Computed values

crystal, symmetry, theory, result
FrNdPo2, P6_3/mmc, r2SCAN+rVV10, V/N 44.4 Å³ per atom
BaHgGe2O6, P-1, r2SCAN, E_f -1.85 eV per atom
Ni4Pd3Cu, R-3m, r2SCAN, calculated density 10.15 g/cm3; decomposition energy (negative if stable) 88 meV/atom; atomisation energy per atom 4.30 eV per atom; N(EF) 0.71 per eV per atom
Sr2AlAsO6, Fm-3m, HSE06, calculated min. direct gap 3.26 eV; calculated band gap in the presence of spin-orbit coupling 3.26 eV